Computed values

According to LAK on r²SCAN geometries, an O atom (bonded to 2 Ga and 1 Zn; 2.78 Å from the defect) at an O vacancy (charge +2; the missing O was bonded to 2 Ga and 1 Zn; nearest metals Ga at 2.3 Å, Ga at 2.8 Å, Zn at 3.4 Å and In at 4.0 Å) in amorphous InGaZnO4 of low density (5.24 g/cm³) (remark: such values missed their lab check; a learned potential made the glass) has an oxygen-17 quadrupolar coupling C_Q of -4.59 MHz.